DFT results

AgPt<sub>2</sub>S<sub>4</sub> (P2/m, no. 10) by r²SCAN → convex hull distance ΔE<sub>hull</sub> 0.0 meV/atom, cohesive energy per atom 4.12 eV per atom, density 7.63 g cm⁻³, DFT+SOC formation energy -0.397 eV per atom
SrBi2Ta2O9 (Aea2) by r2SCAN shifted to the HSE06 gap → refractive index in the long-wavelength limit 2.18, high-frequency dielectric constant ε<sub>∞</sub> 4.74, index of refraction at 589 nm 2.24, birefringence in the long-wavelength limit 0.020, birefringence Δn at 589 nm 0.023, reciprocal dispersive power 28; vs experiment: SrBi2Ta2O9 (Cmc21): refractive index = 2.25 (film, at 1064 nm), electronic permittivity = 5.3
Li<sub>3</sub>Ru<sub>2</sub>O<sub>6</sub> (C2/m, no. 12) by r²SCAN → minimum ruthenium–oxygen bond distance d<sub>min</sub> 1.96 Å, minimum lithium–oxygen bond distance d<sub>min</sub> 2.04 Å
InSe2 (Cmcm) by r²SCAN → ΔH<sub>f</sub> -0.50 eV per atom
RhAuBi<sub>6</sub> (R-3, no. 148) by r2SCAN+rVV10 → minimum rhodium–bismuth bond distance d<sub>min</sub> 2.71 Å, minimum gold–bismuth bond distance d<sub>min</sub> 2.90 Å
Pt2GaSi2 (P63/mmc) by r²SCAN → partial DOS of Pt 5d states at E<sub>F</sub> per eV and Pt atom 0.19, partial DOS of Ga 4s states at E<sub>F</sub> per eV and Ga atom 0.033, partial DOS of Ga 4p states at E<sub>F</sub> per eV and Ga atom 0.22, partial DOS of Si 3p states at E<sub>F</sub> per eV and Si atom 0.24
Rh2CuInB (P4/mmm) by r²SCAN → unscreened plasma frequency 4.66 eV, rms electron group velocity at E<sub>F</sub> 6.91 ×10⁵ m/s, resistivity–mean free path product (ρλ) 15.8 ×10⁻¹⁶ Ω m², lowest Drude plasma frequency 4.00 eV, highest plasma frequency ω<sub>p</sub> in any direction 5.77 eV, ρ × λ (best axis) 10.4 ×10⁻¹⁶ Ω m²
LiOH (lithium hydroxide) (P4/nmm, no. 129) by r2SCAN+rVV10 → stiffness coefficient c<sub>11</sub> 76.7 GPa, stiffness coefficient c<sub>12</sub> 17.5 GPa, stiffness coefficient c<sub>13</sub> 12.6 GPa, stiffness coefficient c<sub>33</sub> 25.1 GPa, stiffness coefficient c<sub>44</sub> 2.9 GPa, stiffness coefficient c<sub>66</sub> 41.6 GPa
MgSn<sub>2</sub>Sb<sub>2</sub> (Cmc2<sub>1</sub>, no. 36) by r2SCAN+rVV10 → C<sub>abs</sub>/V of a small sphere in water (400–700 nm) 8.5 μm²/μm³, C<sub>abs</sub>/V of a small sphere in water (700–1350 nm) 2.7 μm²/μm³
In6MoO12 (R-3) by GW (G₀W₀@r2SCAN) → theoretical direct band gap 3.82 eV, quasi-particle pole strength at the valence band top 0.73, Z<sub>CBM</sub> 0.82, theoretical E<sub>g</sub> (with SOC) 3.62 eV, theoretical minimum direct band gap with spin-orbit coupling 3.82 eV
YCoRuSi2 (I-4m2) by r²SCAN → average Bader charge of Y 1.77 e, average Bader charge of Co -0.48 e, average Bader charge of Ru -1.45 e, average Bader charge of Si 0.08 e
La3Sb2Se (P-3m1) by r2SCAN+rVV10 → average Bader charge of La 1.58 e, average Bader charge of Sb -1.64 e, average Bader charge of Se -1.46 e
Fr<sub>2</sub>PaBr<sub>6</sub> (Fm-3m, no. 225) by r2SCAN+rVV10 → electron effective mass m* 8.20 mₑ
Pd<sub>8</sub>Sn<sub>2</sub>Sb (Immm, no. 71) by r²SCAN → principal component of the electric field gradient at the tin site -3.14 ×10²¹ V/m², Sn-site field-gradient asymmetry parameter 0.54, principal component of the electric field gradient at the antimony site 4.95 ×10²¹ V/m², Sb-site field-gradient asymmetry parameter 0.77, magnitude of e²qQ/h at the Sb site 65.1 MHz, highest NQR transition frequency for Sb 17.9 MHz
Sc<sub>4</sub>BiSbSe<sub>2</sub> (P2/m, no. 10) by r²SCAN → bulk modulus 75 GPa
SrMgZn<sub>3</sub> (P4<sub>2</sub>/mmc, no. 131) by r²SCAN → L* 88, a* value -1, b* value 3, C*<sub>ab</sub> 3
MnRhAsO<sub>6</sub> (P-31c, no. 163) by r2SCAN+U → resistivity × MFP, worst axis 41.9 ×10⁻¹⁶ Ω m², current spin polarization 100 %
MgAlF5·2H2O (Imma) by r²SCAN → stiffness coefficient c<sub>11</sub> 167 GPa, stiffness coefficient c<sub>12</sub> 51.4 GPa, stiffness coefficient c<sub>13</sub> 43.5 GPa, stiffness coefficient c<sub>22</sub> 120 GPa, stiffness coefficient c<sub>23</sub> 47.0 GPa, stiffness coefficient c<sub>33</sub> 91.2 GPa
Sc<sub>3</sub>Zn<sub>2</sub>Sn (Cmmm, no. 65) by r²SCAN → unscreened plasma frequency 3.08 eV, rms electron group velocity at E<sub>F</sub> 3.60 ×10⁵ m/s, resistivity–mean free path product (ρλ) 20.8 ×10⁻¹⁶ Ω m², lowest Drude plasma frequency 2.19 eV, highest plasma frequency ω<sub>p</sub> in any direction 3.61 eV, ρ × λ (best axis) 15.1 ×10⁻¹⁶ Ω m²
W<sub>2</sub>Rh<sub>9</sub>Ga (P4/mmm, no. 123) by r²SCAN → stiffness coefficient c<sub>11</sub> 440 GPa, stiffness coefficient c<sub>12</sub> 198 GPa, stiffness coefficient c<sub>13</sub> 200 GPa, stiffness coefficient c<sub>33</sub> 411 GPa, stiffness coefficient c<sub>44</sub> 167 GPa, stiffness coefficient c<sub>66</sub> 196 GPa
Rb4CmF10 (P-1) by HSE06 → theoretical direct band gap 1.23 eV, theoretical E<sub>g</sub> (with SOC) 1.26 eV
NiPd (C2/m) by r²SCAN → saturation magnetisation μ_0M_s 0.52 T, spin polarisation at the Fermi level -77 %
CaLa6In5 (Immm) by r²SCAN → unscreened plasma frequency 1.95 eV, rms electron group velocity at E<sub>F</sub> 2.45 ×10⁵ m/s, resistivity–mean free path product (ρλ) 34.6 ×10⁻¹⁶ Ω m², lowest Drude plasma frequency 1.75 eV, highest plasma frequency ω<sub>p</sub> in any direction 2.04 eV, ρ × λ (best axis) 30.3 ×10⁻¹⁶ Ω m²
Sr<sub>5</sub>Pt<sub>2</sub>Zn<sub>5</sub> (C2/m, no. 12) by r²SCAN → C<sub>abs</sub>/V of a small sphere in water (400–700 nm) 33 μm²/μm³, C<sub>abs</sub>/V of a small sphere in water (700–1350 nm) 6.7 μm²/μm³
La<sub>2</sub>Ir<sub>4</sub>SnAs<sub>3</sub> (P-4m2, no. 115), Sn-119 Moessbauer spectrometry by r²SCAN → δ(Sn) relative to CaSnO<sub>3</sub> or SnO<sub>2</sub> 1.70 mm/s, Mössbauer quadrupole splitting of tin 1.27 mm/s, principal component of the electric field gradient at the tin site -15.4 ×10²¹ V/m², Sn-site field-gradient asymmetry parameter 0.00
Ba<sub>2</sub>Cu<sub>2</sub>AsP (P-6m2, no. 187) by r²SCAN → unscreened plasma frequency 1.23 eV, rms electron group velocity at E<sub>F</sub> 3.69 ×10⁵ m/s, resistivity–mean free path product (ρλ) 127 ×10⁻¹⁶ Ω m², lowest Drude plasma frequency 0.79 eV, highest plasma frequency ω<sub>p</sub> in any direction 1.40 eV, ρ × λ (best axis) 103 ×10⁻¹⁶ Ω m²
Ba5(AsO4)3S (P21/m) by r²SCAN → electron effective mass along a 3.1 mₑ, electron effective mass m<sub>e</sub>* along the b direction 7.8 mₑ
Ni<sub>2</sub>RhSe<sub>2</sub> (P-1, no. 2) by r²SCAN → free-carrier plasma energy without interband screening 3.00 eV, minimum unscreened plasma energy over polarizations 2.58 eV, lowest plasmon frequency 20.68 eV, −ε′/ε″ (633 nm) 0.32, solar absorptance of an opaque sample 37 %, VLT (10 nm film) 24 %
Na2ZrTeSe2 (C2/m) by r2SCAN+rVV10 → m<sub>h</sub>* (17° from a*) 0.28 mₑ, hole eff. mass (b direction) 0.87 mₑ, m* of holes at 17° from the c-axis 0.91 mₑ
cuspidine-type Sr<sub>4</sub>Si<sub>2</sub>O<sub>7</sub>F<sub>2</sub> by r2SCAN shifted to the HSE06 gap → direct absorption onset at α = 1 μm⁻¹ 6.73 eV, theoretical absorption onset relative to the band gap 0.64 eV, direct absorption onset at α = 10 μm⁻¹ 7.55 eV, direct-transition absorption coefficient α(589 nm) 0.00 per μm, ideal solar cell efficiency for a 0.5 μm thick absorber with direct absorption only 0.0 %
SrZn2GaAl (Imm2) by r²SCAN → L* 79, a* value -6, b* value -2, C*<sub>ab</sub> 6
GaSnF<sub>5</sub> (C2/c, no. 15) by r²SCAN → cell volume per atom 14.0 Å³/atom